First-principles data

Crystal  Space group  System  Method  Remark  Result
chalcopyrite cadmium germanium arsenide  -  negative charge carriers (e⁻)  HSE06 with spin–orbit coupling  -  Seebeck coefficient at 900 K and a carrier concentration of 1e+18 cm⁻³ -247 μV/K; Seebeck coefficient at 900 K and a carrier concentration of 1e+19 cm⁻³ -113 μV/K
BaBi4O6Br2  I4/mmm  mobile holes (h⁺)  r2SCAN with spin–orbit coupling  The undoped crystal's own electrons and holes change the coefficient by 10 μV/K or more up to 10²¹ per cm³ at 300 K, up to 10²¹ at 600 K and up to 10²¹ at 900 K, and the second set's often at heavier doping and lower temperature too. Those values, of which some even have their sign reversed, hang on the overlap, and on giving electrons and holes the same relaxation time. r2SCAN can close a real gap. HSE06 gives these bands a gap of 0.05 eV  Seebeck coefficient at 900 K and a carrier concentration of 1e+18 cm⁻³ -16 μV/K; Seebeck coefficient at 900 K and a carrier concentration of 1e+19 cm⁻³ -15 μV/K; Seebeck coefficient at 900 K and a carrier concentration of 1e+20 cm⁻³ -12 μV/K; Seebeck coefficient at 900 K and a carrier concentration of 1e+21 cm⁻³ 12 μV/K